Q: What does DFT (PBEsol) give for Cs₂K₂BeAs₂ in R3̄m, rhombohedral?
A: The formation energy is -0.4 eV/atom.

Task: estimate the TPSSh result for Ag₂PbS₃ in Cmc2₁, orthorhombic (remark: doubtful).
Answer: calculated lowest direct band-gap energy E_dir 0.184 eV

Q: What does HSE06 hybrid DFT give for GaAl₂B₂N₅ in Cm, monoclinic?
A: The minimum optical phonon frequency ω_min at the Γ point (imaginary modes negative) is 183.3 cm-1.

Task: estimate the DFT (PBEsol) result for BaSiSe₃ in C2/m, monoclinic (remark: without LO-TO splitting).
Answer: highest optical phonon frequency at Γ 460 cm-1

Q: What does HSE06+BSE give for HfSn2GeO8 in Cmmm?
A: The refractive index n at 589 nm with electron-hole interaction is 2.050.

Q: What does r2SCAN meta-GGA give for AlInGaBAs₄ in Pm, monoclinic (under 6 GPa pressure) (remark: without LO-TO splitting)?
A: The highest optical phonon frequency at Γ is 609 cm-1.

Q: What does DFT (PBEsol) give for CoPd₃ in P4/mmm, tetragonal ((001) plane strained biaxially by +1%) (remark: doubtful)?
A: The energy difference ΔE with respect to the unstrained lattice is 1.621 meV/atom.

Q: What does DFT (PBEsol) give for GaAl₂In₂BAs₆ in Cm, monoclinic?
A: The polycrystalline P-wave velocity is 4.891 km s⁻¹, the polycrystalline transverse sound velocity is 2.720 km s⁻¹ and the Debye temperature from elastic constants is 318.8 K.

Q: What does optB86b-vdW give for Ca₃Ag₂Ga in P4/mmm, tetragonal?
A: The formation energy is -0.4 eV/atom.

Q: What does PET-MAD-S 1.6 (machine-learned potential) give for Nb₆MoSn in Pm3̄, cubic?
A: The formation energy is -0.1 eV/atom.

Task: estimate the HISS+SOC result for InGa₃As₂Sb₂ in R3m, rhombohedral.
Answer: cell volume per atom 27 Å^3/atom

Task: estimate the optB88-vdW result for LaOs₂Al₂B in P4/mmm, tetragonal (remark: without LO-TO splitting).
Answer: highest optical phonon frequency at Γ 593 cm-1